Simulation summary

fluorosilicate glass (SiOF) with 7% F / r2SCAN on r2SCAN+rVV10 cells (remark: the glass is a bond-switching model) / static dielectric constant: 3.58 / electronic dielectric constant: 2.07
Hf₂Si₂O₅N₂ in the amorphous state / r2SCAN on r2SCAN+rVV10 cells (remark: a learned potential made the glass) / static dielectric constant: 11.90 / electronic dielectric constant: 3.76